DFT results

When the band of the antisymmetric Si-C stretch of CH3 bonded to Si (mixed with the rock of CH3 bonded to Si; one mode per cell) at the reacting site before the step O-SiMe3* + GaMe3 → O-GaMe2* + SiMe4 (earlier: SiMe3(NMe2) binds at O-H and loses NMe2 as HNMe2) on low-cristobalite SiO2(101) (single-silanol coverage: 4.9 nm⁻²) (1.6 nm² cell) is calculated with GGA-PBEsol (remark: not checked against measurements; less sure, as it couples to atoms that were held; rough, from few k-points), the infrared intensity (per cell, summed over both in-plane directions) is 5.9 km/mol.

We ran DD-PBE0 on HSE06 geometries on Sn on Hf's site next to interstitial N in monoclinic HfO2 (P21/c) (charge +2, spin 1/2, about C1 symmetry, nucleus: O with 1 N at 1.34 Å and 2 Hf at 2.19 to 2.26 Å, 1.34 Å from the atom with the most spin) and found that its isotropic ¹⁷O hyperfine coupling a is -16.9 MHz, its axial ¹⁷O hyperfine coupling b (A∥ = a + 2b) is -28.5 MHz, its quadrupole coupling eQVzz/h of ¹⁷O is -11.3 MHz and its net spin on the atom (in its Voronoi cell) is 0.150 electrons.